With harmonic transition-state theory on r2SCAN+rVV10//rev-vdW-DF2, we obtain for the reaction Ni(Me-amd)2* → Ni(CH3NC(CH3)NCH2)(Me-amd)* + H* on Ni/Si-terminated NiSi(111) (Me-amd: N,N'-dimethylacetamidinate) (remark: the same calculation in rev-vdW-DF2 missed its lab check on barriers) a log10 kf(200 °C) in s⁻¹ of -2.0, a log10 kf(300 °C) in s⁻¹ of 0.5, a log10 kf(400 °C) in s⁻¹ of 2.3, a log10 of the reverse rate constant in s⁻¹ at 300 °C, per site at unit coverages of -11.0 and a log10 of the reaction probability per gas-surface collision at 300 °C of 0.0.
With r2SCAN+rVV10//rev-vdW-DF2, we obtain for the reaction Ru(cymene)(chd)* → Ru(cyclo[C(C(CH3)2)CHCHC(CH3)CHCH])(chd)* + H* on Ru(0001) (chd: 1,3-cyclohexadiene, cymene: p-cymene) (remark: this method puts whole depositions too far uphill; a bond is so stretched that an adsorbate may be little more than its pieces) a reaction energy E_rxn, non-interacting separate adsorbates of -2.47 eV.
Calculations on an O vacancy near the interface of Hf0.5Zr0.5O2/SiO2 on Si(001) (2.8 Å into the amorphous Hf0.5Zr0.5O2 from interface 3, the second interface of SiO2 with Hf0.5Zr0.5O2, at a site bonded to 1 Hf + 3 Zr) with DFT-HSE06 (remark: one site in one model; the defect moves or rebonds away from this site) yield a spin-only total magnetic moment of the supercell, charge state +2 of 0.00 Bohr magnetons and a smallest Hf-Zr spacing across the vacancy for defect charge +2 of 3.36 angstrom.
With rev-vdW-DF2//r2SCAN+rVV10, we obtain for the reaction MoO2Cl2 → MoO2Cl* + Cl* at a full inhibitor layer of 3-hexyne (bound by hexyne → C6H9* + ½ H2; 2.8 per nm²), less one molecule per cell, on clean TiN(100) surface (slab cell with a surface area of 1.78 nm²) (remark: not checked against measurements; its electronic state is in doubt) an apparent activation energy relative to the separated reactants of -2.83 eV, an activation energy from the adsorbed state of 0.71 eV, a ΔE‡ shift of the TS level by the inhibitor (inhibited − uninhibited, best site on each) of 0.42 eV and a reaction energy from the separated reactants to the adsorbed products of -2.83 eV.
With r2SCAN+rVV10, we obtain for wurtzite GaN with B replacing Ga at the 180° domain wall on (21-30) (IDB* inversion domain boundary, kinks every 2½ unit cells, wall step by motion of these kinks, defect charge 0, 1 defect per 87 Å² of wall) a minimum B bond length at the lowest-energy domain-wall site of 1.63 angstrom, a B Bader charge at the energetically favoured wall site of 2.21 e, a min. B bond length (preferred domain) of 1.65 angstrom and a Bader charge of B in its preferred domain of 2.20 e.
With DD-r2SCAN, we obtain for oxygen at an interstitial site neighboring an oxygen atom occupying a carbon lattice site in 4H-SiC (most favourable atomic arrangement for each defect charge) (remark: not checked against measurements) a lowest principal value of the defect elastic dipole, q = +2, Fermi energy at the valence-band maximum (expansion positive) of -10.5 eV, a second-largest principal value of the elastic dipole tensor Pij at q = +2 with the Fermi level at the valence band edge (positive sign for expansion) of 7.1 eV and a most positive principal value of the elastic dipole tensor for charge state +2, Fermi level pinned at the VBM (positive for an expansive defect) of 41.0 eV.
With LAK on r2SCAN geometries, we obtain for β-Ga2O3 (C2/m) with H on 2.78% of the O sites (1.6×10²¹ cm⁻³) (periodic array of neutral dopants, site beside 3 Ga (1 of them tetrahedral), at the undoped r2SCAN lattice, site symmetry m, no spin-orbit coupling) (remark: the same calculation in HSE06 missed its lab check; another form is close in energy, and other methods may prefer it; the Fermi level is uncertain) an EF relative to the VB edge of 4.499 eV and an energy upshift ΔE of the fundamental absorption edge of 1.267 eV.
Calculations on the gas-phase DI channel e⁻ + IrF3 → 2e⁻ + IrF2⁺ + F with ωB97M-V//ωB97X-D3(BJ) (remark: not checked against measurements) yield a thermodynamic threshold (T = 0 K) of 13.69 eV.
With harmonic transition-state theory on rev-vdW-DF2, we obtain for the dissociation of adsorbed CH2CHCHCH into adsorbed CHCHCHCH and H on Mo(110) (remark: this method missed its lab check on barriers) a log10 kf(200 °C) in s⁻¹ of 11.1, a log10 kf(300 °C) in s⁻¹ of 11.5, a log10 kf(400 °C) in s⁻¹ of 11.8 and a log10 of the reverse rate constant in s⁻¹ at 300 °C, per site at unit coverages of 5.0.
With r2SCAN with HSE06 band edges, we obtain for vanadium (V, which isn't a vacancy) on Ge's site in zinc-blende GeSi in F-43m (in the growth that favours it most, with chemical potentials relative to the elements of -1.39 eV for V and 0 eV for Ge) (remark: not checked against measurements) a charge-state 0 formation energy (EF at the VB maximum) of 3.92 eV, a charge-state -1 formation energy (EF at the VB maximum) of 4.04 eV, a charge-state -2 formation energy (EF at the VB maximum) of 5.57 eV and an E_form (EF at midgap) of 3.49 eV.
With ωB97M-V//ωB97X-D3(BJ), we obtain for gaseous PHMe2 (name: dimethylphosphine) (remark: not checked against measurements) an ionization energy (adiabatic) of 8.29 eV.
Calculations on a nitrogen atom occupying an oxygen lattice site in rhombohedral perovskite LaAlO3 (charge +3, atom: N with 2 O at 1.46 to 1.51 Å, 1 Al at 1.83 Å and 2 La at 2.41 to 2.66 Å, part of the defect) with DFT-r2SCAN yield a ground-state Bader charge of N of -0.44 e.
With RPBE on rescaled r2SCAN geometries, we obtain for a free-standing 1.28 nm diameter [001] nanowire of WSi2 in I4/mmm (75 atoms per repeat, as W25Si50) a density of states at the Fermi level of 0.483 states/(eV atom).
Calculations on an In atom (bonded to 6 O; to 5 O without the defect; 3.35 Å from the defect) at an O vacancy (charge +2; the missing O was bonded to 3 In; nearest metals In at 1.7 Å, In at 2.3 Å, In at 2.4 Å, In at 3.1 Å and In at 3.3 Å) in amorphous In-Ga-Zn oxide (In:Ga:Zn = 10:1:1) with DFT-r2SCAN (remark: such values missed their lab check, which had only other elements; a learned potential made the glass; includes a lasting rearrangement of the glass; the sign means little, as η is near 1) yield a C_Q (e²qQ/h) of ¹¹⁵In of -267 MHz and a quadrupole asymmetry parameter η of 0.90.
Calculations on single Cr atom on freestanding pristine monolayer PtS2 in the 1T phase with rev-vdW-DF2 on r2SCAN+rVV10 geometries (remark: not checked against measurements; a trap on the path costs more to leave; assumes that the spin changes freely) yield a permeation barrier across the sheet, referenced to the landing site of 1.05 eV.
With HSE06-D3(BJ)//r2SCAN+rVV10, we obtain for the reaction O-AlEt2* + H → O-AlEt(CH2CH2)* + H2 (hydrogen abstraction by a radical; following O-H* + AlEt3 → O-AlEt2* + C2H6; the grafted Al is bonded to one O and one OH of the surface) on SiO2(101) (α-cristobalite, 4.9 single silanols/nm²) (lateral cell size 1.63 nm²) (remark: not checked against measurements) an energy barrier relative to the adsorbed reactants of 0.15 eV, an energy of the transition state with respect to the infinitely separated reactants of 0.20 eV, an activation barrier for the reverse reaction, starting from the adsorbed products of 0.45 eV and an overall barrier Eb (biggest climb from any state to a downstream state, up to and including desorption) of 0.20 eV.